Calculated properties

C$_8$H$_6$S$_2$ (P2$_1$/c) by rVV10 -> hole effective mass m$_h$* harmonically averaged over directions 3.922 m₀
YAl$_2$GaN$_4$ (Cmmm), keeping the ScAl$_2$GaN$_4$ lattice by mTASK (remark: doubtful) -> hole effective mass m$_h$* harmonically averaged over directions 0.614 m₀
Sr2BiPO6 (Cmc21), on the lattice of Ca2BiPO6 by DFT-PBEsol (remark: doubtful) -> hole effective mass m$_h$* harmonically averaged over directions 7.430 m₀
MgSc2HfO6 (R3) by DFT-r2SCAN (remark: doubtful) -> hole effective mass m$_h$* harmonically averaged over directions 1.431 m₀